When a B_{P} center (9-fold site) in ZnRu3Mn3P4 (P-6m2, hexagonal) (1/12 substitution) is calculated with r2SCAN meta-GGA, the substitution energy is 0.71 eV.
We ran r2SCAN meta-GGA on Co2VSi3 (R3m, rhombohedral) and found that its E_form is -0.43 eV/atom.
When BeZn3Se2S2 (Cmm2) is calculated with OFR2, the direction-averaged hole mass mh (harmonic mean) is 0.429 m_e and the BeZn3Se4–BeZn3S4 mixing energy (P-43m endmembers as reference) is 10.30 meV per atom.
When a Ga_{Al} center in ordered Zr3In0.5Al0.5 (Pm-3, cubic) (1/4 substitution) is calculated with vdW-DF3-opt1, the D(E) averaged from about 0.4 eV below to about 0.4 eV above EF is 1.104 states/eV per atom.
When a Ge_{Si} center (5-fold site) in ordered CaPd2Sn0.5Si1.5 (P-4m2, tetragonal) (1/12 substitution) is calculated with r2SCAN meta-GGA, the D(E) averaged from about 0.4 eV below to about 0.4 eV above EF is 0.442 states/eV per atom.
When a neutral N_{i} center in Zn3IrHf4 (Pmmm, orthorhombic) (32-atom simulation cell) is calculated with r2SCAN+SOC, the D(E) averaged from about 0.4 eV below to about 0.4 eV above EF is 0.481 states/eV per atom.
We ran r2SCAN meta-GGA on Mo2W3Nb (Imma, orthorhombic) and found that its average volume per atom is 16.1 Å³/atom.
We ran r2SCAN meta-GGA on ordered LiHf0.25Ti0.75RhPb (P-43m, cubic) (remark: doubtful) and found that its direction-averaged hole mass mh (harmonic mean) is 0.753 m_e.